Calculated properties

crystal & space group & case & functional & E_f [eV per atom] \\
\hline
CuPb3 & Cmce & no spin & r²SCAN+rVV10 & 0.11 \\
Se3Sn & P1, No. 1 & - & r²SCAN+rVV10 & -0.32 \\
Mo2NiPt3 & Cm, No. 8 & - & r²SCAN & -0.32 \\
GaSb4Tl3 & P-43m, No. 215 & - & r²SCAN+rVV10 & 0.06 \\
Ru2P2Se & Pnma & - & r²SCAN+rVV10 & -0.53 \\
Ca3Ag4Au3 & P21/m & - & r²SCAN & -0.52 \\
AlNZn & P1, No. 1 & - & r²SCAN & -1.04 \\
Ba6Bi2O11 & P1, No. 1 & - & r²SCAN & -2.29 \\
GaAlTiO5 & P2/c & no spin & r²SCAN+U & -2.91 \\
YMn2Co & P2/c & - & r²SCAN & -0.07 \\
LiO6PaU & C2/c, No. 15 & - & r²SCAN & -3.35 \\
InN5TiZr2 & Pnma, No. 62 & - & r²SCAN & -1.29 \\
AgCo2Zr & P-1, No. 2 & - & r²SCAN & -0.12 \\
InO5RhTi & Cc, No. 9 & - & r²SCAN & -2.04 \\
Ca2MnO6V3 & C2/m, No. 12 & - & r²SCAN & -2.49 \\
B2O5V2 & P21/c, No. 14 & - & r²SCAN+U & -2.45 \\
BiInNbTe5 & P1, No. 1 & - & r²SCAN+rVV10 & -0.39 \\
joegoldsteinite (manganese thiochromite) & - & - & r²SCAN & -1.11 \\
Ba2MoN2 & Pmmn, No. 59 & - & r²SCAN & -0.67 \\
CuFeGe2Y & P21/m, No. 11 & - & GGA-PBEsol & -0.54 \\
Pb2PoS & R-3m, No. 166 & - & r²SCAN+rVV10 & -0.43 \\
CoGaSb3Sn2 & P-1, No. 2 & - & r²SCAN+rVV10 & 0.02 \\
Ba7H12 & P-6, No. 174 & - & r²SCAN & -0.55 \\
Cs2BeMoO4 & F-43m & - & r²SCAN & -1.95 \\
Si5Y & R-3m, No. 166 & - & r²SCAN & -0.27 \\
AuGaO4Zr & P-1, No. 2 & - & r²SCAN & -2.25 \\
HLi2Mn2N6YZr2 & Cm, No. 8 & - & r²SCAN & -1.15 \\
AsF8Sc & C2/m, No. 12 & - & r²SCAN+rVV10 & -3.06 \\
As2LaLi3 & P63mc, No. 186 & - & r²SCANh & -1.18 \\
Co3Ge4MnNi4 & P-3m1, No. 164 & - & r²SCAN & -0.18 \\
Na11Cu7O12 & Cm & - & r²SCAN+U & -1.22 \\
AgAsCu2O4 & I4/mcm, No. 140 & - & r²SCAN+rVV10 & -0.75 \\